O vacancy with added H and OH near the interface of SiO2 on Si(001) (model 2), 0.8 Å into the Si from interface 1
functional: hybrid DFT (HSE06)
remark: one site in one model; a lower structure may be missing; not checked against measurements
binding energy (positive if bound) relative to a free H atom and a free OH radical (charge 0 before and after): 5.93 eV
binding energy (positive if bound) relative to a free H atom and a free OH radical (Fermi level at the VBM of Si): 5.93 eV
binding energy (positive if bound) relative to a free H atom and a free OH radical (Fermi level at mid-gap of Si): 5.93 eV
binding energy (positive if bound) relative to a free H atom and a free OH radical (Fermi level at the CBM of Si): 5.93 eV